DFT results

[PBE] Mo2WS6, neutral Mo-on-W antisite (Mo_W) in a sheet, 36-atom host supercell: electron affinity = 4.08 eV
[r²SCAN+rVV10] SnPbSSe [R3m]: volume = 26.6 Å³ per atom
[PBEsol] CsSbWO6 [Imma]: volume = 15.3 Å³ per atom
[HSE06] In2SbBi [R3m], (11-20) face, thickness t = 9.5 Å: electron affinity = 3.81 eV
[PET-OMat-S (machine-learned potential)] Rh3MoZr2 [R-3m], Ta dopant on a Zr site (Ta_Zr), biaxially strained by -1.5% in the (0001) plane ({111} in cubic notation), substituted fraction 1/8: substitution energy = 0.85 eV
[r²SCAN] orthorhombic NiGe [Pnma], (010) face, thickness t = 6.9 Å: work function = 4.67 eV
[PBEsol] Co2PtSi6 [Immm], (001) face, thickness t = 17.1 Å: work function = 4.97 eV
[r²SCAN] ordered In0.5Ga0.25Al0.25P [P-4m2], Hg dopant on an Al site (Hg_Al), on 1 of 4 sublattice sites: computed widest gap near the Fermi level = 1.468 eV, computed gap between filled and empty levels = 0.000 eV [experiment: undoped In0.5Ga0.25Al0.25P (alloy, F-43m): band gap 2.25 eV (disordered alloy, at direct-indirect crossover composition)]